Mg3Sr2 in Fdd2, orthorhombic by r2SCAN -> 11 component of the elastic stiffness tensor in Voigt notation 36.8 GPa, 12 component of the elastic stiffness tensor in Voigt notation 18.3 GPa, 13 component of the elastic stiffness tensor in Voigt notation 11.9 GPa, 22 component of the elastic stiffness tensor in Voigt notation 30.2 GPa, 23 component of the elastic stiffness tensor in Voigt notation 18.6 GPa, 33 component of the elastic stiffness tensor in Voigt notation 36.7 GPa
Pt3HfLa2Ge4 in P-4m2, tetragonal by r2SCAN -> 11 component of the elastic stiffness tensor in Voigt notation 178 GPa, 12 component of the elastic stiffness tensor in Voigt notation 85.9 GPa, 13 component of the elastic stiffness tensor in Voigt notation 99.1 GPa, 33 component of the elastic stiffness tensor in Voigt notation 180 GPa, 66 component of the elastic stiffness tensor in Voigt notation 38.1 GPa